{"formula": "a free-standing (-101) film of 8 cation layers cut from monoclinic (P21/c) ZrO2", "case": "bare", "xc": "r²SCAN+rVV10", "remark": "not checked against measurements", "surface stress component parallel to the 5.23 Å lattice vector (positive = tensile) [N/m]": -3.57, "in-plane surface stress normal to the 5.23 Å lattice vector (positive = tensile) [N/m]": 1.62, "shear surface stress along the 5.23 Å cell edge (absolute value) [N/m]": 0.02}